{"compound": "W(110) (clean surface)", "system": "surface W atom (bonded to H and 10 W; level with the adsorbate-free surface's top heavy atom) beside intact adsorbed ZnEt2, surface coverage 0.88 nm⁻²", "method": "r²SCAN ΔSCF on r²SCAN+rVV10 geometries", "remark": "its lab check passed, but had no case like this; at best metastable, as a reacted form is lower", "core-level W 4f7/2 binding energy (from the Fermi level, calibrated to one measured line) [eV]": 31.18, "core-level W 4f7/2 binding-energy shift (relative to the substrate's own line) [eV]": -0.21, "initial-state part of the W 4f7/2 shift (relative to the substrate's own line) [eV]": -0.07, "final-state (screening) part of the W 4f7/2 shift (relative to the substrate's own line) [eV]": -0.14}